Calculated properties

An ordered monolayer of the thiol C18H38S (R-SH → RS* + ½ H2, R = octadecyl) on (111) face of bare copper (surface density 5.21 molecules per nm², 2 in each cell) was studied in rev-vdW-DF2 (remark: this kind of calculation missed its lab check; without the metal adatoms that real thiolates bind), where its monolayer thickness (from the uncoated surface's top atom to the molecules', not counting H) equals 21.4 Å.